Computed values

PBEsol run on Ba2YInSe5 [Cmc21], +3% biaxial strain in the (001) plane finished: mean electron mass = 0.20 m_e
mBJ run on Mg6ZnSe7 [R-3m] finished: mean electron mass = 0.38 m_e
PBE run on trigonal BaSrCaMgSi2O8 [P3m1], -1.5% uniaxial deformation along [0001] finished: mean electron mass = 0.42 m_e
WC run on trigonal Rb4PtPdC4 [P-3m1] finished: mean electron mass = 0.35 m_e
LDA run on Mg2SnSiO6 [R3], +1.5% uniaxial strain along [0001] finished: mean electron mass = 0.37 m_e
PBEsol run on trigonal ScYAlN3 [P3m1] finished: mean electron mass = 0.32 m_e
r²SCAN+D3(BJ) run on cubic Cd2TiSiO6 [Fm-3m] finished: mean electron mass = 0.25 m_e
PBEsol run on AlN finished: mean electron mass = 0.30 m_e
PBEsol run on ZrTiO4 [Pmn21], +1% biaxial strain in the (001) plane finished: mean electron mass = 0.92 m_e
vdW-DF-cx run on rhombohedral Cd2I3Cl [R-3m], under biaxial strain of +1.6% in the (0001) plane finished: mean electron mass = 0.44 m_e
LDA run on Na2HgO2 [I4/mmm], +2.4% biaxial strain in the (001) plane finished: mean electron mass = 0.63 m_e
r²SCAN run on tetragonal Pb2HfZrO6 [I4mm], under biaxial strain of +1% in the (110) plane finished: mean electron mass = 0.33 m_e
r²SCAN run on monoclinic Ge2SeTe [Cm], Cm-type order, 39% pairs of dissimilar atoms (remark: doubtful) finished: mean electron mass = 0.21 m_e
RPBE run on monoclinic SiO2 [Cc] finished: mean electron mass = 0.56 m_e; vs lab value: SiO2 (amorphous): electron mass = 0.5 m_e (film, tunnelling effective mass, thermally grown thin oxide, Fowler-Nordheim tunnelling)
optB88-vdW run on hexagonal ScN [P6_3/mmc] finished: mean electron mass = 0.37 m_e
rVV10 run on trigonal Sc2Ge2O5 [P-3m1] finished: mean electron mass = 0.67 m_e
PBE run on rhombohedral LuGa2AlO6 [R3] finished: mean electron mass = 0.33 m_e
PBEsol run on monoclinic Zn2GeSiN4 [Pc] finished: mean electron mass = 0.26 m_e
WC run on 2H-GaP, uniaxial ε_[1-100] = +1.5%, ε_⊥ = 0 finished: mean electron mass = 0.17 m_e; vs lab value: GaP (F-43m): electron mass = 0.25 m_e (n-type, cyclotron mass, B along [100], pulsed-field cyclotron resonance)
PBEsol run on cubic MgHgIn4S8 [F-43m], under biaxial strain of +4.5% in the (110) plane, other dimensions fixed finished: mean electron mass = 0.06 m_e
PBE run on trigonal Zn6SeS2Te3 [P31m] finished: mean electron mass = 0.11 m_e
PBE run on delafossite-type CuTaN2, under biaxial strain of +0.8% in the (10-10) plane (remark: doubtful) finished: mean electron mass = 0.39 m_e
PBE run on half-Heusler LiZnAs finished: mean electron mass = 0.04 m_e
PBE run on monoclinic Pb2ScTaS6 [C2/m], +1% uniaxial deformation along [100] (remark: doubtful) finished: mean electron mass = 0.45 m_e